Computed values

According to DFT (r2SCAN), triclinic Bi4O7 (P-1, #2) ((100) plane strained biaxially by -3%) (remark: without LO-TO splitting) has an ω_max(Γ) of 683 cm⁻¹.